Calculated properties

compound	symmetry	system	functional	result
InZnON	P3m1, #156	-	HSE06 with spin-orbit coupling	computed Eg 1.08 eV
Pb3TeO6	C2/c	(100) surface	r2SCAN+rVV10	ionisation energy 5.34 eV
Ga4Co4Ho3	I-43m, #217	-	revTPSS	cell volume per atom 16.7 Å3/atom
Rh2NdAs	Cmcm, #63	-	r²SCAN	enthalpy of formation -0.97 eV/atom
YCo3Ni2	P6/mmm	-	r²SCAN	volumetric mass density 7.79 g/cm^3; energy above the convex hull of competing phases 47 meV per atom; cohesive energy Ec 4.73 eV/atom; DOS at the Fermi level 0.85 per eV per atom
Ag2SrGeS4	I222, #23	-	HSE	computed smallest valence-to-conduction band separation at the same k-point 1.60 eV
wurtzite cadmium telluride(10-10) surface	P6_3mc, #186	-	r²SCAN	γ_surf 0.23 J/m2
TaHf5Ge4	P4/m, #83	slab: large	RPBE	ΔE_H (RPBE) -1.17 eV